Compound & Symmetry & System & Functional & Remark & Average DOS within approximately ±0.4 eV of the Fermi level [states/eV per atom] \\
\hline
RbCd$_{4}$P$_{2}$Bi & C2/m, monoclinic & - & vdW-DF-cx & - & 0.129 \\
Y3Pd2 & R-3 & - & r2SCAN+D3(BJ)-ATM & - & 0.943 \\
B2 RuAl & Pm-3m, cubic & - & LAK & - & 0.718 \\
Ca$_{4}$Au$_{3}$Sb & I4/mmm, tetragonal & - & DFT-LDA & doubtful & 0.461 \\
Ba$_{2}$Mg$_{4}$InGa$_{3}$ & P-4m2, tetragonal & zinc-on-indium substitution, 1 of 4 replaced & HSE06 hybrid DFT & - & 0.531 \\
Ge2SnTe4 & P-1 & - & optB86b-vdW & - & 0.400 \\
RuIr$_{6}$Ga & P4/mmm, tetragonal & neutral interstitial boron, 32-site supercell & MS1 & - & 0.622 \\
Nb$_{14}$MoIn & P4/mmm, tetragonal & - & SOGGA11 & - & 1.091 \\
Ta4TiC5 & R-3m & - & r2SCAN+SOC & - & 0.296 \\
Pd$_{2}$Te$_{2}$SeS & - & bromine-on-selenium substitution in a sheet, 1 of 4 replaced & r2SCAN+D3(BJ) & - & 0.426 \\
Sr3RhN3 & P63/m & neutral N vacancy, 28-atom cell & HSE06 hybrid DFT & - & 0.260 \\
Pd$_{5}$Cu$_{4}$ & I4/mmm, tetragonal & - & HSE06 hybrid DFT & - & 0.448 \\